Simulation summary

Task: estimate the rev-vdW-DF2 result for germanium(IV) selenide [P$\bar{3}$m1] (remark: doubtful).
Answer: ΔE (vs. Fdd2 phase) 75.50 meV atom⁻¹